Relaxed structures from a DFT study of a Ge vacancy near the interface of HfO2/SiO2 on Si0.5Ge0.5(001) strained to Si

They can include metastable forms and reference structures, such as a clean host or a free molecule. Learned potentials proposed many of the starting structures, and made any amorphous part.

A periodic cell (Ge79H8Hf66O260Si164, charge -2), relaxed in HSE06:
577
Lattice="10.8885 10.8885 0 -10.8885 10.8885 0 1.0953 -0.3708 38.3968" pbc="T T T"
O -2.585 8.108 0.046
O -8.058 13.618 0.003
O -2.587 18.997 0.051
Si -1.442 9.257 0.151
Si -6.877 9.428 0.241
Si 4.012 9.429 0.24
Si -6.876 14.73 0.179
Si 4.013 14.731 0.173
Si -1.443 20.145 0.154
Si 1.584 1.721 0.283
Si 1.952 7.047 0.253
Si 1.586 12.61 0.278
Si 1.952 17.934 0.252
Si -3.689 6.96 0.352
Si 7.457 12.68 0.449
Si -3.69 17.848 0.357
Si -1.802 3.602 0.454
Si -3.431 12.679 0.453
Si -1.801 14.488 0.456
Si 0.185 8.098 1.45
Ge -5.305 8.215 1.533
Ge 5.581 8.217 1.536
Si -8.076 10.968 1.511
Si 2.813 10.969 1.509
Si 0.186 18.984 1.45
Si 2.996 5.472 1.584
Si -2.438 10.911 1.582
Si 8.447 10.914 1.581
Si -5.268 13.625 1.562
Si 5.619 13.625 1.555
Si 3 16.358 1.582
Ge 0.049 2.788 1.677
Si -2.602 5.402 1.689
Ge 0.053 13.674 1.674
Si -2.6 16.288 1.692
Si -1.149 6.781 2.94
Ge -9.375 9.508 2.895
Ge 1.513 9.511 2.894
Si -6.661 12.258 2.922
Si 4.227 12.261 2.919
Si -1.147 17.668 2.941
Ge 1.521 4.186 2.989
Ge -6.595 6.829 3.028
Ge 4.288 6.833 3.031
Ge -3.901 9.585 2.957
Ge 6.986 9.589 2.957
Ge 1.524 15.073 2.987
Ge -1.167 1.314 3.112
Ge -3.993 4.087 3.066
Ge -1.161 12.198 3.11
Ge -3.988 14.974 3.075
Si 2.888 2.733 4.316
Si -2.528 8.153 4.308
Si 2.888 13.62 4.318
Si -2.528 19.044 4.305
Si -2.565 2.738 4.419
Si 0.137 5.487 4.417
Si -7.991 8.212 4.361
Si 2.892 8.22 4.365
Si -5.331 10.904 4.353
Si 5.553 10.91 4.353
Si -2.556 13.615 4.422
Si 0.14 16.369 4.415
Ge -5.286 5.474 4.505
Ge 5.601 5.481 4.503
Ge -10.662 10.833 4.456
Ge 0.231 10.832 4.46
Ge 1.582 1.398 5.813
Si -1.203 4.098 5.794
Ge 4.161 4.086 5.806
Ge 1.539 6.842 5.766
Ge -3.849 6.856 5.838
Ge 7.037 6.865 5.834
Si -6.644 9.542 5.774
Ge -1.245 9.503 5.796
Ge 9.645 9.499 5.794
Si 4.24 9.552 5.78
Ge -3.937 12.238 5.765
Ge 6.944 12.25 5.763
Ge 1.582 12.29 5.821
Si -1.198 14.981 5.793
Ge 4.154 14.976 5.812
Ge 1.546 17.723 5.761
Si 0.132 2.736 7.184
Si -2.514 5.443 7.228
Si 2.867 5.499 7.199
Si -5.302 8.188 7.191
Ge 0.153 8.166 7.223
Si 5.581 8.199 7.19
Si -7.96 10.896 7.196
Si -2.563 10.91 7.185
Si 2.922 10.9 7.212
Si 8.318 10.917 7.17
Ge -5.295 13.622 7.189
Si 0.133 13.62 7.197
Ge 5.578 13.62 7.201
Si -2.523 16.326 7.207
Si 2.86 16.378 7.215
Ge 0.161 19.045 7.212
Ge -3.92 4.099 8.622
Ge 1.523 4.104 8.567
Si -6.647 6.812 8.582
Si 4.249 6.81 8.577
Ge -3.903 9.536 8.582
Ge -9.348 9.553 8.605
Ge 1.529 9.562 8.623
Ge 6.986 9.551 8.573
Ge -6.649 12.262 8.628
Si -1.235 12.27 8.58
Si 9.665 12.252 8.562
Ge -3.917 14.994 8.614
Ge 1.5 15.004 8.597
Ge -1.215 17.695 8.643
Ge -1.21 6.818 8.677
Ge 4.225 12.272 8.66
Si 2.933 2.824 9.98
Si 5.559 5.452 9.991
Si -7.97 8.166 9.983
Si 2.915 8.163 9.973
Si 8.325 8.21 10.006
Ge -5.222 10.924 10.034
Si 0.073 10.894 9.974
Si 10.975 10.88 9.957
Si -2.583 13.585 10.007
Si 8.315 13.567 9.992
Si 2.887 13.698 10.022
Si 5.563 16.345 9.999
Ge 0.194 5.447 10.072
Si -2.562 8.223 10.053
Ge 5.64 10.903 10.051
Ge 0.12 16.315 10.093
Ge 1.538 1.372 11.207
Ge 6.987 6.793 11.342
Ge 1.468 12.284 11.284
Si 4.338 4.043 11.441
Ge -1.285 4.078 11.396
Ge -3.954 6.822 11.389
Ge -6.616 9.53 11.393
Ge 4.247 9.507 11.417
Si 9.66 9.539 11.422
Ge 1.547 17.744 11.429
Ge 1.612 6.841 11.469
Si -1.246 9.59 11.468
Ge 7.012 12.244 11.53
Ge -3.965 12.341 11.528
Ge -1.408 15.041 11.471
Si 4.264 15.009 11.452
Si -7.97 11.003 12.638
Ge 0.147 2.644 12.67
Si 2.865 10.969 12.652
Ge 0.064 13.601 12.716
Si -2.618 5.475 12.802
Si 3.045 5.461 12.813
Ge 5.636 8.115 12.848
Si 0.137 8.203 12.784
Si 2.95 16.415 12.826
Si 0.12 19.082 12.804
Ge -5.245 8.198 12.91
Si 8.315 10.776 12.944
Si -2.611 10.916 12.925
Si 5.583 13.623 12.878
Si -2.862 16.288 12.938
Si -5.101 13.861 13.002
Ge 1.553 4.071 13.982
Ge -9.305 9.628 13.989
Si -6.593 12.28 14.031
Ge 1.523 14.988 14.021
Si -1.288 17.673 14.037
Si -1.225 6.834 14.136
Ge 1.571 9.595 14.065
Si 4.213 12.173 14.153
Ge 9.726 12.185 14.213
Ge -1.321 12.371 14.301
Ge 6.931 15.018 14.293
Ge 4.448 6.662 14.408
Ge 4.172 17.803 14.383
Ge 6.996 9.377 14.463
Ge -3.888 9.557 14.476
Si 2.666 2.489 15.304
Si -0.005 5.227 15.291
Si -0.026 16.193 15.304
Si 2.611 13.4 15.355
Si 0.54 0.233 15.461
Si -2.199 2.993 15.452
Si 3.298 8.67 15.495
Si -7.668 8.847 15.503
Si 5.045 10.374 15.469
Si -5.886 10.512 15.452
Si 0.452 11.147 15.517
Si -5.058 5.793 15.636
Si -4.409 16.614 15.649
Si 8.125 7.548 15.719
Si -2.351 14.144 15.656
O -3.66 15.133 15.668
Si -2.651 7.848 15.752
O 1.583 1.409 15.898
O -1.09 4.123 15.907
O 1.508 12.329 15.907
O -1.059 15.093 16.004
O -3.842 6.785 16.079
H 0.724 5.882 16.4
H 0.719 16.9 16.374
O 3.138 3.295 16.646
O 3.106 14.165 16.711
O 8.173 13.127 16.81
O 0.329 10.305 16.932
H 5.277 10.849 16.866
H -5.642 10.977 16.85
O -2.645 13.153 16.926
O 0.256 21.224 16.876
O 2.505 8.668 16.979
O 2.439 19.63 16.984
O 5.634 5.659 17.094
O 5.156 16.285 17.067
O -1.945 8.06 17.242
O -2.123 18.72 17.263
Si 1.316 9.377 17.837
Si 1.229 20.329 17.822
Si 2.699 3.457 18.183
O 1.169 4.049 18.343
O -0.805 5.921 18.335
Si 7.936 13.625 18.32
Si 2.653 14.236 18.254
O 6.56 14.472 18.299
Si 5.478 4.787 18.426
Si -2.957 13.634 18.426
O -4.331 14.477 18.449
O 1.146 14.856 18.415
O -0.743 16.792 18.397
Si -1.062 7.511 18.49
O 0.366 8.26 18.526
Si 5.362 15.536 18.462
Si -1.125 18.358 18.491
O 0.247 19.221 18.485
O -1.562 3.463 18.782
O 3.93 4.371 18.758
Si -0.296 4.5 18.932
O 2.722 12.758 18.882
O -8.121 12.905 18.916
O -1.576 14.359 18.93
O 2.009 10.235 19.031
O -8.963 10.354 18.977
O 3.887 15.05 18.953
Si -0.287 15.371 19.015
O -3.345 12.369 19.325
O 7.552 12.397 19.279
O -4.945 5.595 19.646
O 5.972 5.68 19.692
Si 2.111 11.631 19.837
Si -8.779 11.737 19.8
O -1.827 7.763 19.941
O -1.86 18.618 19.96
O 0.622 1.379 20.214
O 0.613 12.152 20.221
O -4.168 10.065 20.319
O 6.745 10.084 20.301
O -0.096 4.704 20.52
Si -3.294 11.416 20.598
Si 7.608 11.447 20.564
O -0.051 15.608 20.593
O -1.705 11.117 20.814
O 9.202 11.163 20.772
Si -4.468 5.188 21.136
O -7.918 11.511 21.152
O 2.974 11.479 21.194
Si -4.465 16.094 21.163
Si -0.43 1.066 21.368
O -3.02 4.541 21.402
Si -0.442 11.914 21.389
O -3.021 15.443 21.44
Si -1.645 7.991 21.534
Si -1.65 18.868 21.546
Hf -4.845 8.787 21.628
Hf 6.06 8.795 21.604
O -5.565 15.049 21.776
O 5.325 15.05 21.786
O -4.47 6.655 21.85
O 6.41 6.661 21.905
O -0.497 19.837 21.942
O 3.303 5.773 22.003
O -0.484 8.94 21.952
O -3.759 12.084 21.986
O 7.135 12.103 21.957
O 3.292 16.655 22.008
Hf -1.117 4.482 22.118
O -0.811 2.426 22.241
O -6.694 8.235 22.212
O 4.217 8.24 22.242
O -0.81 13.295 22.238
Hf -1.122 15.355 22.151
O -1.526 6.575 22.383
O -2.989 8.553 22.367
O 7.897 8.556 22.372
O -1.52 17.466 22.415
O 2.887 3.167 22.495
Si 3.932 4.379 22.526
O 1.617 7.718 22.477
O 2.888 14.048 22.512
Si 3.929 15.264 22.531
O 1.602 18.603 22.478
O 0.235 0.297 22.636
Si 3.073 7.199 22.707
O 0.225 11.171 22.669
Si 3.06 18.086 22.702
O 5.492 10.248 22.896
O -5.428 10.255 22.908
Hf -7.721 11.938 23.061
Hf 3.168 11.934 23.099
Hf 0.742 20.137 23.444
O 0.433 4.818 23.471
Hf 0.751 9.241 23.456
O 0.427 15.699 23.495
O -8.245 9.978 23.596
O 2.649 9.967 23.615
Hf -3.262 6.637 23.65
Hf -3.264 17.522 23.673
Hf 6.628 11.743 23.838
Hf -4.271 11.736 23.859
O -5.969 12.816 23.894
O 4.933 12.821 23.891
O 1.636 1.831 24.049
O 1.627 12.72 24.062
O 3.883 4.602 24.183
O -4.374 5.015 24.16
O 3.883 15.495 24.187
O -4.377 15.894 24.171
Hf -0.405 1.557 24.261
O -1.99 4.875 24.273
Hf -0.409 12.439 24.278
O -2.44 12.878 24.347
O 8.452 12.876 24.335
O -1.993 15.765 24.298
O 3.395 7.21 24.38
O -4.965 7.614 24.375
O 5.929 7.607 24.42
Hf 4.503 9.191 24.445
O 3.39 18.11 24.376
Hf 1.884 3.839 24.498
Hf -6.405 9.205 24.455
Hf 1.885 14.727 24.513
O 0.62 7.834 24.987
O 10.68 10.622 25.046
O 0.622 18.731 24.985
Hf -0.421 6.039 25.054
O -2.115 7.449 25.11
O -0.21 10.617 25.064
Hf -0.421 16.936 25.062
O -2.112 18.345 25.126
O -4.627 10.155 25.228
O 6.263 10.167 25.22
Hf 5.084 5.917 25.33
Hf 7.547 14.503 25.34
Hf 5.086 16.817 25.319
O -7.131 11.212 25.413
O 3.752 11.234 25.401
Hf -3.346 14.5 25.354
O 0.155 3.071 25.579
O 0.157 13.955 25.595
O 1.416 5.49 25.784
O 6.615 12.575 25.849
O 1.416 16.382 25.792
O -4.282 12.569 25.857
Hf -6.321 13.077 26.025
Hf 4.58 13.082 26.027
O 2.75 3.015 26.22
O 2.757 13.902 26.228
Hf 2.199 7.324 26.338
O 3.748 8.784 26.348
O -5.267 14.894 26.277
O 5.631 14.905 26.265
Hf 2.198 18.214 26.339
O -7.139 8.778 26.36
O -4.151 6.28 26.66
O 6.743 6.266 26.669
O 3.793 6.033 26.843
O 3.797 16.921 26.837
O -1.06 6.005 26.932
O -2.241 9.773 26.851
O 8.653 9.776 26.851
O -1.058 16.893 26.941
Hf -2.545 7.586 27.107
Hf 8.342 7.585 27.117
Hf -0.319 10.432 27.116
Hf 10.572 10.439 27.106
Hf -4.022 10.651 27.085
Hf 6.871 10.654 27.077
O 1.499 0.78 27.181
O -2.859 3.762 27.237
O 1.322 9.126 27.201
Hf -7.827 10.475 27.244
Hf 3.063 10.478 27.233
O 1.496 11.665 27.186
O 1.319 20.016 27.202
O -2.864 14.645 27.251
O -0.917 1.465 27.369
O -0.921 12.346 27.377
Hf 0.977 2.718 27.482
Hf 0.976 13.602 27.49
O -6.161 11.804 27.683
O 4.736 11.797 27.674
O -4.347 8.832 27.892
O 6.544 8.835 27.888
Hf -4.339 4.922 28.22
Hf -4.338 15.81 28.236
O -0.873 7.941 28.346
O 1.981 6.908 28.395
O 1.986 17.799 28.396
O -0.879 18.825 28.358
O -0.461 3.92 28.526
O -3.59 12.033 28.514
O 7.301 12.037 28.507
O -0.463 14.804 28.533
O 2.279 3.791 28.645
O 2.277 14.681 28.649
Hf -1.975 13.389 28.713
Hf 8.914 13.394 28.706
Hf 3.419 5.473 28.825
O -5.945 14.586 28.818
O 4.946 14.579 28.798
Hf 3.418 16.362 28.82
O -2.822 6.178 28.87
O -2.823 17.063 28.883
Hf -0.891 5.863 29.072
Hf -0.892 16.747 29.079
O -5.631 6.403 29.174
O 5.255 6.408 29.177
O -8.082 9.723 29.21
O 2.813 9.723 29.201
O -0.227 10.332 29.197
O 10.661 10.335 29.188
Hf 0.872 8.514 29.305
Hf 0.866 19.403 29.305
Hf -5.257 12.779 29.532
Hf 5.633 12.777 29.527
O 0.958 1.872 29.682
Hf -5.085 8.339 29.718
Hf 5.802 8.345 29.715
O 0.959 12.759 29.685
O -3.554 14.353 29.743
O 7.336 14.358 29.734
O -5.445 10.493 29.978
O 5.444 10.498 29.98
O -7.122 12.403 30.226
O 3.766 12.405 30.219
O 0.214 6.94 30.436
O 0.219 17.823 30.439
Hf 2.391 2.976 30.527
Hf 2.392 13.865 30.529
O -1.581 12.761 30.6
O 9.306 12.764 30.592
O 2.925 5.112 30.703
O -3.474 8.217 30.7
O 7.412 8.22 30.698
O 2.934 15.999 30.702
Hf 3.648 10.377 30.85
Hf -7.238 10.375 30.854
Hf 0.041 11.375 30.911
Hf 10.927 11.376 30.905
O -1.31 4.651 31.076
O -1.312 15.539 31.081
O -6.437 8.489 31.223
O 4.45 8.492 31.221
O 0.936 9.359 31.213
O 0.922 20.248 31.212
O -5.002 13.388 31.576
O 5.885 13.395 31.569
Hf -2.925 14.129 31.733
Hf 7.963 14.133 31.725
O 1.977 0.846 31.922
O 1.982 11.737 31.922
O 1.097 3.687 31.985
O 1.097 14.578 31.985
Si -0.271 4.494 32.292
Si -3.138 8.405 32.266
Si 7.748 8.406 32.264
Si -0.272 15.382 32.295
O 3.541 3.39 32.385
O -3.781 4.925 32.409
O 3.54 14.277 32.387
O -3.782 15.811 32.415
O -1.681 7.84 32.517
Hf 0.308 7.866 32.474
O -1.684 18.727 32.516
Hf 0.305 18.754 32.476
O 2.432 7.217 32.584
O -3.383 9.948 32.647
O 7.503 9.949 32.646
O -0.974 10.984 32.603
O 9.911 10.989 32.597
O 2.431 18.106 32.584
Hf 2.549 5.189 32.786
Si -6.029 13.49 32.843
Si 4.861 13.492 32.84
Hf 2.549 16.079 32.785
O 0.388 5.81 32.937
O 7.843 12.591 32.944
O 0.386 16.699 32.941
O -7.643 9.841 33.021
O 3.248 9.843 33.021
O -3.042 12.588 32.952
O -4.345 7.589 33.079
O 6.542 7.589 33.078
Si 8.444 11.137 33.249
O -6.61 12.007 33.196
O 4.285 12.008 33.194
O 4.766 5.955 33.266
Hf -6.798 7.955 33.29
Hf 4.091 7.956 33.288
Si -2.442 11.133 33.254
Si -8.117 11.362 33.314
Si 2.777 11.364 33.314
O 4.766 16.844 33.266
O -1.081 3.579 33.393
Si -4.475 5.941 33.419
Si 6.413 5.941 33.422
O -1.081 14.466 33.396
O -5.439 14.2 34.183
O 5.452 14.203 34.179
O 0.317 8.717 34.262
O 0.313 19.606 34.263
O 1.942 0.777 34.624
O 1.945 11.668 34.621
O 2.477 5.212 34.741
O 2.478 16.101 34.739
O -3.672 5.842 34.831
O -3.675 16.733 34.834
O -2.597 10.954 34.874
O 8.29 10.959 34.868
Si -0.875 3.426 35.059
O 3.452 7.62 35.138
Si -0.876 14.313 35.062
O 3.452 18.508 35.139
O 0.646 2.869 35.404
O 0.646 13.759 35.405
O 3.505 2.521 35.649
O -1.224 4.907 35.58
O -1.601 7.455 35.569
O -2.075 13.387 35.574
O 3.506 13.412 35.645
O 8.812 13.391 35.571
O -1.228 15.794 35.583
O -1.602 18.342 35.572
Si -0.11 8.136 35.7
Si -5.76 13.672 35.712
Si 5.129 13.675 35.709
Si -0.111 19.024 35.701
Si 1.978 1.936 35.771
Si -2.372 6.05 35.797
Si 2.475 6.46 35.766
O -4.671 12.449 35.821
O 6.217 12.451 35.819
Si 1.98 12.826 35.768
Si -2.374 16.938 35.8
Si 2.475 17.348 35.766
Si -3.06 12.127 35.885
Si 7.828 12.13 35.881
O 0.968 6.984 36.035
O 0.967 17.871 36.034
O -0.056 9.202 36.949
O -5.434 14.659 36.965
O 5.455 14.663 36.961
O -0.057 20.088 36.951
O 1.893 1.222 37.215
O 2.883 5.891 37.228
O 1.896 12.11 37.212
O 2.882 16.778 37.228
O -2.986 5.957 37.289
O -2.987 16.846 37.293
H -5.19 9.609 37.388
H 5.699 9.609 37.387
O -2.746 11.675 37.386
O 8.143 11.676 37.381
H -0.256 3.641 37.507
H -0.257 14.527 37.508
O -6.901 7.94 38.217
O 3.986 7.942 38.218
O 3.928 13.247 38.393
